C24H32CuN8O4S2 in #2 by HSE06 => sizes of the largest moments within atomic spheres (Cu) 0.75 μB
K4Au6S5 in P-62c by r2SCAN+rVV10 => calculated band gap 1.71 eV
NaCuHfSe3 in #62 by r2SCAN => mean Bader charge (Na) 0.88 e, mean Bader charge (Cu) 0.30 e, mean Bader charge (Hf) 2.08 e, mean Bader charge (Se) -1.08 e
Na2BeSe2 in Ibam by r2SCAN => formation energy -1.16 eV/atom
PdAg5Au2 in #8 by r2SCAN => nearest neighbours (Ag–Ag) 2.84 Å, nearest neighbours (Pd–Ag) 2.86 Å, nearest neighbours (Ag–Au) 2.87 Å, nearest neighbours (Pd–Au) 2.87 Å
BiMgRuO6 in #163 by r2SCAN => distance to the next valence band of its spin 0.00 eV
C12H11BrN2O2 in #2 by r2SCAN + spin-orbit coupling => valence spin splitting 0.00 meV, valence spin splitting coefficient α 0.00 eV Å, conduction spin splitting 0.00 meV, conduction spin splitting coefficient α 0.00 eV Å
KHgPuS3 in #63 by r2SCAN+rVV10 => nearest neighbours (Hg–S) 2.46 Å, nearest neighbours (Pu–S) 2.82 Å, nearest neighbours (K–S) 3.18 Å
Sr12Cu5In in #71 by r2SCAN => plasma frequency 1.55 eV, rms Fermi velocity 2.28 ×10⁵ m/s, resistivity times mean free path 51.4 ×10⁻¹⁶ Ω m², lowest plasma frequency 1.44 eV, highest plasma frequency 1.69 eV, resistivity times mean free path along best axis 48.1 ×10⁻¹⁶ Ω m²
Tl2MnF5·H2O in #63 by r2SCAN+U+rVV10 => gap slope with pressure 5.3 meV/GPa, calculated gap slope with log volume -0.18 eV, log moment slope with log volume 0.02, hydrostatic bulk modulus 32.9 GPa
La2Pt8Sb in #38 by r2SCAN => colour CIELAB (L*) 79, colour CIELAB (a*) 2, colour CIELAB (b*) 4, colour CIELAB (C*) 5
VMn6Ge in #123 by r2SCAN + spin-orbit coupling => orbital moments (spins along c, V) -0.023 μB, orbital moments (spins along a, V) -0.023 μB